First-principles data

Hf2Au (space group I4/mmm), +3% biaxial strain in the (001) plane by PBE => mean density of states in a window of roughly ±0.2 eV centred on E<sub>F</sub> 0.485 states/eV per atom, mean magnitude of the group velocity on the Fermi surface 3.899 10⁵ m/s, strain energy 16.22 meV per atom, mean biaxial stress (tension positive) 4.049 GPa
CMo<sub>2</sub>N<sub>4</sub>Nb<sub>3</sub> (space group Amm2), biaxial ε<sub>∥</sub> = -0.75%, (001) plane by PBE => mean density of states in a window of roughly ±0.2 eV centred on E<sub>F</sub> 0.211 states/eV per atom, strain energy 3.001 meV per atom, mean biaxial stress (tension positive) -5.848 GPa